DFT results

| compound | case | method | remark | transition-state Si–I bond length for the bond being broken [Å] | q_ads(TS), net Bader charge [e] | ΔZPE‡ (forward) [eV] |
|---|---|---|---|---|---|---|
| SiH2I2* → SiH2I* + I* on the Si-terminated tetragonal WSi2(112) surface with 4.0 N(CH3)2/nm² preadsorbed | 1.24 nm² cell | rev-vdW-DF2 | the barrier may be too high, as the path starts above the reactants' lowest state; the saddle has no imaginary mode on a rigid slab; the layer rearranges into a higher form than its reference, and a lower one may exist | 2.81 | -0.43 | -0.04 |